Computed values

According to r²SCAN+rVV10, SiCO$_{4}$ [Pmn2$_{1}$] has a volume of 14.3 Å3/atom.
At the r²SCAN level, Zr$_{3}$MoN$_{5}$ [C2/m] shows a volume of 11.7 Å3/atom.
At the r²SCAN level, MgInSiN3 [P21] shows a volume of 12.1 Å3/atom.
At the r²SCAN level, Nb$_{10}$Mo$_{2}$Sb$_{4}$H [P$\bar{4}$m2] shows a volume of 17.1 Å3/atom.
At the r²SCAN+rVV10 level, AgCu2Se2 [P21/m] shows a volume of 18.5 Å3/atom.
According to r²SCAN, InTaN [Pmc21] has a volume of 16.3 Å3/atom.
At the r²SCAN level, Nb$_{4}$Ge$_{3}$ [P$\bar{3}$1m] shows a volume of 16.6 Å3/atom.
At the r²SCAN+U level, Cu$_{8}$Os$_{4}$Ta$_{3}$NbO$_{24}$ [R$\bar{3}$] shows a volume of 10.8 Å3/atom.